Simulation summary

Task: estimate the HSE06 on r2SCAN geometries result for an O atom (neighbours Ga at 1.83 Å (which has 3 O), Zn at 1.99 Å (4 O), In at 2.11 Å (5 O); 2.91 Å from the defect) at an O vacancy (charge +1; the missing O was bonded to 1 In, 1 Ga and 2 Zn; nearest metals Ga at 1.9 Å, Zn at 2.0 Å, Zn at 2.3 Å, In at 2.5 Å and Zn at 3.0 Å) in amorphous InGaZnO4 (cooled at 3 K/ps) (remark: a learned potential made the glass; this form is never the stable one in HSE06).
Answer: s-projected atomic spin population (PAW sphere) 0.007 electrons and p spin population ρ_p inside the atom's PAW sphere 0.067 electrons